First-principles data

- Mn4NiPt5 in Pmmm: r2SCAN resistivity times mean free path along worst axis 32.8 ×10⁻¹⁶ Ω m²
- Hf2Zn2In in P4/mbm: r2SCAN quadrupole coupling size (Zn) 6.89 MHz, highest NQR line (Zn) 1.92 MHz, field gradient Vzz (In) 4.51 ×10²¹ V/m², field gradient's asymmetry (In) 0.00, quadrupole coupling size (In) 84.3 MHz, highest NQR line (In) 14.0 MHz
- tetragonal Y₂MgZn₄Al₃ in P-4m2: r2SCAN resistivity times mean free path along worst axis 16.1 ×10⁻¹⁶ Ω m²
- tetragonal Ni₅SiP in P4/mmm: r2SCAN mean interband ε2 from 800 to 2500 nm 42
- MgMn4O8 in Pc: r2SCAN+U shifted to the HSE06 gap refractive index at 589 nm (at 25° from b) 2.31, refractive index at 589 nm (at 27° from a) 2.34, refractive index at 589 nm (nearly perpendicular to the ab plane) 2.45
- Sr5As3 in P63/mcm: r2SCAN+rVV10 log moment slope with log volume -0.10, hydrostatic bulk modulus 36.0 GPa
- monoclinic CH₆N₅NaO₃ in C2/c: r2SCAN+rVV10 energy above hull 246 meV/atom, cohesive energy 4.00 eV/atom, density 1.74 g/cm³
- Sr3SiO5 in I4/mcm: r2SCAN computed least direct gap slope with log volume -5.60 eV, hydrostatic bulk modulus 94.6 GPa